Computed values

At the GGA-PBEsol level, the (110) CsCl-type LiPb surface (7.4 Å film) shows a specific surface energy of 0.55 J/m^2.

At the GGA-PBEsol level, the (100) InGa<sub>2</sub>N<sub>3</sub> surface (Cmc2<sub>1</sub>) (14.9 Å film) shows a specific surface energy of 1.75 J/m^2.

According to GGA-PBEsol, the (100) La<sub>2</sub>GaAlO<sub>6</sub> surface (I4/m) (8.1 Å film) has a specific surface energy of 1.22 J/m^2.

At the MACE-MPA-0 (machine-learned potential) level, the (11-20) Sc<sub>4</sub>InGa surface (P-6m2) (9.9 Å film) shows a specific surface energy of 1.10 J/m^2.

At the PET-OMat-S (machine-learned potential) level, the (010) VW<sub>2</sub>CN<sub>2</sub> surface (Amm2) (4.3 Å film) shows a specific surface energy of 2.70 J/m^2.

According to GGA-PBE, the (001) B1 InN surface (7.0 Å film) (remark: doubtful: it includes the strain energy of another functional's geometry) has a specific surface energy of 0.70 J/m^2.

At the DFT-LDA level, the (11-20) HfZrN<sub>2</sub> surface (P-6m2) (9.5 Å film) (remark: doubtful: it includes the strain energy of another functional's geometry) shows a specific surface energy of 3.08 J/m^2.

According to GGA-PBE, the (110) D03 TaW<sub>3</sub> surface (4.5 Å film) has a specific surface energy of 3.10 J/m^2.

According to MACE-MPA-0 (machine-learned potential), the (10-10) LiTlGe surface (P6<sub>3</sub>mc) (15.6 Å film) has a specific surface energy of 0.32 J/m^2.

At the r²SCAN level, the (110) zinc-blende HgSe surface (13.0 Å film) shows a specific surface energy of 0.17 J/m^2.

According to SevenNet-0 (machine-learned potential), the (110) MoCoSi surface (F-43m) (9.8 Å film) has a specific surface energy of 1.55 J/m^2.

At the PET-OMAD-S (machine-learned potential) level, the (110) surface of W4Mo3 (I4/mmm) (8.9 Å film) shows a specific surface energy of 3.28 J/m^2.

According to r²SCAN, the (001) surface of TiSiGe (P2/c) (6.0 Å film) has a specific surface energy of 1.69 J/m^2.

At the GGA-PBE level, the (110) surface of galena (PbS) (Fm-3m) (10.4 Å film) (remark: doubtful: it includes the strain energy of another functional's geometry) shows a specific surface energy of 0.45 J/m^2.

At the rigid-ion Morse (force field) level, the (001) surface of ScAlO3 (C2/m) (11.5 Å film) shows a specific surface energy of 2.26 J/m^2.

According to PET-OMAD-S (machine-learned potential), the (100) MoPt2-type VNi<sub>2</sub> surface (3.8 Å film) has a specific surface energy of 2.86 J/m^2.

At the DFT-LDA level, the (11-20) surface of Mg4SSe3 (R3m) (10.3 Å film) shows a specific surface energy of 0.60 J/m^2.

At the GGA-PBE level, the (100) surface of monoclinic CoGe (C2/m) (17.0 Å film) (remark: doubtful: it includes the strain energy of another functional's geometry) shows a specific surface energy of 1.68 J/m^2.

At the SevenNet-0 (machine-learned potential) level, the (0001) surface of HfNi3 (P63/mmc) (8.6 Å film) shows a specific surface energy of 1.73 J/m^2.

At the SevenNet-0 (machine-learned potential) level, the (100) PdNiGe<sub>2</sub> surface (Pmn2<sub>1</sub>) (7.0 Å film) shows a specific surface energy of 0.86 J/m^2.

At the GGA-PBEsol level, the (010) Fe<sub>2</sub>Ni surface (Immm) (6.8 Å film) shows a specific surface energy of 2.72 J/m^2.

At the GGA-PBEsol level, the (010) Zn<sub>2</sub>Al<sub>3</sub> surface (Immm) (7.1 Å film) shows a specific surface energy of 1.05 J/m^2.

According to SevenNet-l3i5 (machine-learned potential), the (11-20) MgInAlO<sub>4</sub> surface (R3m) (8.2 Å film) has a specific surface energy of 1.14 J/m^2.

At the PET-OMat-S (machine-learned potential) level, the (100) surface of WCoSi (Pnma) (12.0 Å film) shows a specific surface energy of 3.22 J/m^2.